First-principles data

Sn$_{2}$Ge$_{3}$Se$_{2}$TeS$_{2}$ in Cm was studied in GGA-PBEsol, where its atomic volume equals 24 Å³ per atom.
Within WC, WFeCoSi in F$\bar{4}$3m is found to have a magnetic moment of 0.6 μB per atom.
Within GGA-PBEsol, Cu$_{4}$SnSb in R$\bar{3}$m is found to have a calculated density of 8.316 g/cc, a mean NN distance of 2.534 Å, a lattice parameter a of 4.224 Å, a unit-cell edge length c of 19.18 Å and an average distance from the Cu site to its 8 nearest neighbors of 2.683 Å.
Within evGW0@PBEsol, B$_{2}$AsSb in P$\bar{4}$m2 (shear strain of +4.5% between the [100] and [001] directions) is found to have a theoretical E$_{g}$ of 1.1 eV.
Cs$_{2}$AgTaSe$_{4}$ in Fddd (uniaxially strained by +2% along [010]) was studied in r²SCAN, where its theoretical E$_{g}$ equals 2.5 eV.
Within GGA-PBEsol, NbPtSi in P6$_{3}$mc is found to have a product of resistivity and electron mean free path in the ab plane of 12.45 10⁻¹⁶ Ω m², a (ρλ)_c of 17.41 10⁻¹⁶ Ω m², a Poisson's ratio (Hill) of 0.352, a longitudinal sound velocity v$_{l}$ (polycrystalline) of 5.033 km/s, a transverse elastic wave velocity in the polycrystal of 2.406 km/s and a θ$_{D}$^el of 325.2 K.
Within SG4, FrGaO2 in I-42d (-2.4% biaxial strain in the (001) plane) is found to have a one-third of the trace of the high-frequency dielectric tensor of 3.838, a static refractive index n(0) averaged over directions of 1.959 and a birefringence (n$_{e}$ − n$_{o}$) of -0.003.
Within rMS-RPBEl, MgSiAs$_{2}$ in Pna2$_{1}$ is found to have an electron effective mass m* of 0.40 m_0.
Within GGA-PBEsol, epsilon-Au$_{3}$In (uniaxially strained by -2% along [001]) is found to have a lowest Γ-point phonon frequency excluding acoustic modes (imaginary reported as negative) of 50.58 1/cm.
Zn$_{4}$S$_{2}$SeTe in P$\bar{4}$m2 was studied in GGA-PBEsol, where its Hill-averaged shear modulus G$_{H}$ equals 29.53 GPa, its Young's modulus (Voigt–Reuss–Hill average) equals 77.13 GPa, its C$_{11}$ equals 115.8 GPa, its C$_{12}$ equals 31.14 GPa and its C$_{13}$ equals 53.52 GPa.
Cs$_{2}$SeF$_{2}$Br$_{4}$ in I4/mmm was studied in r2SCAN+D3(BJ)-ATM, where its formation energy equals -1.6 eV per atom.
Within r²SCAN, Sc$_{2}$InS in R3m is found to have an atomic volume of 21 Å³ per atom.